Computed values

HSE06 predicts that Cu3Ag (P-6m2) has an elastic tensor component C13 of 68.99 GPa, an elastic tensor component C33 of 184.2 GPa, an elastic tensor component C44 of 28.06 GPa, a νH of 0.352, a vL (polycrystal) of 4.185 km s⁻¹ and a shear sound speed (polycrystalline) of 1.998 km s⁻¹.